DFT results

We ran PBEsol on Ga2S2Se monolayer, α-In2Se3 structure, sulfur-gallium-selenium-gallium-sulfur from the bottom (octahedral-metal form with centred middle anion (AbCaB), at the polar phase's lattice) (remark: not checked against measurements) and found that its E − E_polar is 212.31 meV per 5-atom cell.